Crystal, Symmetry, Method, Number of 5p electrons per barium atom in filled states, Occupied Ba 5p band centre relative to EF [eV], Number of 4d electrons per palladium atom in filled states, Occupied Pd 4d band centre relative to EF [eV], Number of 5s electrons per indium atom in filled states, Occupied In 5s band centre relative to EF [eV]
BaPd2In, P63/mmc, DFT (r2SCAN), 6.0, -13.87, 9.5, -2.79, 1.4, -5.84